DFT results

A15 Mo₃Ge, (001) surface orientation, [100] transport direction, no grain boundaries, purely diffuse surface scattering / r²SCAN + a Boltzmann size-effect model (remark: not checked against measurements; its bulk resistivity comes from a calculation that missed its lab check) / 295 K resistivity of a square nanowire, 5 nm × 5 nm cross-section: 34.9 μΩ-cm / 295 K resistivity of a square nanowire, 10 nm × 10 nm cross-section: 24.6 μΩ-cm / 295 K resistivity of a square nanowire, 20 nm × 20 nm cross-section: 19.6 μΩ-cm
V3B2 (P4/mbm), (100) top surface, current along [001], single crystal with fully diffuse surfaces / r²SCAN + a Boltzmann size-effect model (remark: not checked against measurements; its bulk resistivity comes from a calculation that missed its lab check) / 295 K resistivity of a square nanowire, 5 nm × 5 nm cross-section: 27.0 μΩ-cm / 295 K resistivity of a square nanowire, 10 nm × 10 nm cross-section: 17.1 μΩ-cm / 295 K resistivity of a square nanowire, 20 nm × 20 nm cross-section: 11.9 μΩ-cm
Heusler Pd₂ScAl, monocrystalline with (111) top facet, current flow in the plane of that facet and normal to [101̄], zero surface specularity / r²SCAN + a Boltzmann size-effect model (remark: not checked against measurements; its bulk resistivity comes from a calculation that missed its lab check; the lattice has imaginary phonons at 295 K in one or more functionals) / 295 K resistivity of a square nanowire, 5 nm × 5 nm cross-section: 43.3 μΩ-cm / 295 K resistivity of a square nanowire, 10 nm × 10 nm cross-section: 31.8 μΩ-cm / 295 K resistivity of a square nanowire, 20 nm × 20 nm cross-section: 26.1 μΩ-cm
Cu3Sn (P63/mmc), (0001) top surface, current along [11-20], single crystal with fully diffuse surfaces / r²SCAN + a Boltzmann size-effect model (remark: not checked against measurements; its bulk resistivity comes from a calculation that missed its lab check) / 295 K resistivity of a square nanowire, 5 nm × 5 nm cross-section: 23.0 μΩ-cm / 295 K resistivity of a square nanowire, 10 nm × 10 nm cross-section: 15.5 μΩ-cm / 295 K resistivity of a square nanowire, 20 nm × 20 nm cross-section: 11.6 μΩ-cm
MgPd₅P (#123), monocrystalline, zero surface specularity, mean over crystallographic orientations / r²SCAN + a Boltzmann size-effect model (remark: not checked against measurements; its bulk resistivity comes from a calculation that missed its lab check) / 295 K resistivity of a square nanowire, 5 nm × 5 nm cross-section: 51.2 μΩ-cm / 295 K resistivity of a square nanowire, 10 nm × 10 nm cross-section: 31.2 μΩ-cm / 295 K resistivity of a square nanowire, 20 nm × 20 nm cross-section: 21.0 μΩ-cm / 295 K resistivity of a square nanowire, 50 nm × 50 nm cross-section: 14.9 μΩ-cm
WRh₃ (#194), monocrystalline with (112̄0) top facet, current flow in the plane of that facet and normal to [0001], zero surface specularity / r²SCAN + a Boltzmann size-effect model (remark: not checked against measurements; its bulk resistivity comes from a calculation that missed its lab check) / 295 K resistivity of a square nanowire, 5 nm × 5 nm cross-section: 44.1 μΩ-cm / 295 K resistivity of a square nanowire, 10 nm × 10 nm cross-section: 34.0 μΩ-cm / 295 K resistivity of a square nanowire, 20 nm × 20 nm cross-section: 28.5 μΩ-cm
AuAl (#11), monocrystalline with (011) top facet, current flow in the plane of that facet and normal to [100], zero surface specularity / r²SCAN + a Boltzmann size-effect model (remark: not checked against measurements; its bulk resistivity comes from a calculation that missed its lab check) / 295 K resistivity of a square nanowire, 5 nm × 5 nm cross-section: 27.5 μΩ-cm / 295 K resistivity of a square nanowire, 10 nm × 10 nm cross-section: 18.6 μΩ-cm / 295 K resistivity of a square nanowire, 20 nm × 20 nm cross-section: 14.0 μΩ-cm
C49 HfSi₂ (#63), monocrystalline with (101) top facet, current flow in the plane of that facet and normal to [101̄], zero surface specularity / r²SCAN + a Boltzmann size-effect model (remark: not checked against measurements; its bulk resistivity comes from a calculation that missed its lab check) / 295 K resistivity of a square nanowire, 5 nm × 5 nm cross-section: 130 μΩ-cm / 295 K resistivity of a square nanowire, 10 nm × 10 nm cross-section: 83.2 μΩ-cm / 295 K resistivity of a square nanowire, 20 nm × 20 nm cross-section: 59.2 μΩ-cm
CaCo₂Si₂ (#139), monocrystalline with (101) top facet, current flow in the plane of that facet and normal to [010], zero surface specularity / r²SCAN + a Boltzmann size-effect model (remark: not checked against measurements; its bulk resistivity comes from a calculation that missed its lab check) / 295 K resistivity of a square nanowire, 5 nm × 5 nm cross-section: 32.3 μΩ-cm / 295 K resistivity of a square nanowire, 10 nm × 10 nm cross-section: 20.5 μΩ-cm / 295 K resistivity of a square nanowire, 20 nm × 20 nm cross-section: 14.6 μΩ-cm
LuSi (Cmcm), (100) top surface, current along [001], single crystal with fully diffuse surfaces / r²SCAN + a Boltzmann size-effect model (remark: not checked against measurements; its bulk resistivity comes from a calculation that missed its lab check) / 295 K resistivity of a square nanowire, 5 nm × 5 nm cross-section: 16.9 μΩ-cm / 295 K resistivity of a square nanowire, 10 nm × 10 nm cross-section: 13.1 μΩ-cm / 295 K resistivity of a square nanowire, 20 nm × 20 nm cross-section: 11.1 μΩ-cm
MoP (P-6m2), (10-10) top surface, current in that plane and perpendicular to [0001], single crystal with fully diffuse surfaces / r²SCAN + a Boltzmann size-effect model (remark: not checked against measurements; its bulk resistivity comes from a calculation that missed its lab check) / 295 K resistivity of a square nanowire, 5 nm × 5 nm cross-section: 35.8 μΩ-cm / 295 K resistivity of a square nanowire, 10 nm × 10 nm cross-section: 24.0 μΩ-cm / 295 K resistivity of a square nanowire, 20 nm × 20 nm cross-section: 18.0 μΩ-cm
C15 ZrMo2 (Fd-3m), averaged over orientations, single crystal with fully diffuse surfaces / r²SCAN with spin–orbit coupling + a Boltzmann size-effect model (remark: not checked against measurements; its bulk resistivity comes from a calculation that missed its lab check) / 295 K resistivity of a square nanowire, 5 nm × 5 nm cross-section: 36.5 μΩ-cm / 295 K resistivity of a square nanowire, 10 nm × 10 nm cross-section: 24.5 μΩ-cm / 295 K resistivity of a square nanowire, 20 nm × 20 nm cross-section: 18.5 μΩ-cm / 295 K resistivity of a square nanowire, 50 nm × 50 nm cross-section: 15.0 μΩ-cm
ScCo₂Si₂ (#139), monocrystalline, zero surface specularity, mean over crystallographic orientations / r²SCAN + a Boltzmann size-effect model (remark: not checked against measurements; its bulk resistivity comes from a calculation that missed its lab check) / 295 K resistivity of a square nanowire, 5 nm × 5 nm cross-section: 46.7 μΩ-cm / 295 K resistivity of a square nanowire, 10 nm × 10 nm cross-section: 31.0 μΩ-cm / 295 K resistivity of a square nanowire, 20 nm × 20 nm cross-section: 22.9 μΩ-cm / 295 K resistivity of a square nanowire, 50 nm × 50 nm cross-section: 18.2 μΩ-cm
Mg₂Ni₃P (#166), monocrystalline, zero surface specularity, mean over crystallographic orientations / r²SCAN + a Boltzmann size-effect model (remark: not checked against measurements; its bulk resistivity comes from a calculation that missed its lab check) / 295 K resistivity of a square nanowire, 5 nm × 5 nm cross-section: 48.3 μΩ-cm / 295 K resistivity of a square nanowire, 10 nm × 10 nm cross-section: 33.8 μΩ-cm / 295 K resistivity of a square nanowire, 20 nm × 20 nm cross-section: 26.6 μΩ-cm / 295 K resistivity of a square nanowire, 50 nm × 50 nm cross-section: 22.5 μΩ-cm
CaNi2Si2 (I4/mmm), (001) top surface, current along [100], single crystal with fully diffuse surfaces / r²SCAN + a Boltzmann size-effect model (remark: not checked against measurements; its bulk resistivity comes from a calculation that missed its lab check) / 295 K resistivity of a square nanowire, 5 nm × 5 nm cross-section: 30.0 μΩ-cm / 295 K resistivity of a square nanowire, 10 nm × 10 nm cross-section: 21.8 μΩ-cm / 295 K resistivity of a square nanowire, 20 nm × 20 nm cross-section: 17.6 μΩ-cm
CsCl-type ScAl, monocrystalline with (110) top facet, current flow in the plane of that facet and normal to [001], zero surface specularity / r²SCAN + a Boltzmann size-effect model (remark: not checked against measurements; its bulk resistivity comes from a calculation that missed its lab check) / 295 K resistivity of a square nanowire, 5 nm × 5 nm cross-section: 49.7 μΩ-cm / 295 K resistivity of a square nanowire, 10 nm × 10 nm cross-section: 32.3 μΩ-cm / 295 K resistivity of a square nanowire, 20 nm × 20 nm cross-section: 23.2 μΩ-cm